First-principles data

[WC] Al2Ga2PSbAs2 in Pm: calculated bandgap energy = 0.41 eV
[DFT (r2SCAN)] CuFrAs in C2/m, (010) surface, 6.2 Å film (remark: doubtful: the gap is so narrow that the bands may be crossed or inverted): calculated bandgap energy = 0.14 eV
[hybrid DFT (HSE06)] AgYSrSe3 in P2_1/m, (100) surface, 8.0 Å film: calculated bandgap energy = 2.20 eV
[hybrid DFT (HSE06)] NiPd3Co2 in P3m1, (11-20) surface, 6.6 Å film: calculated bandgap energy = 0.00 eV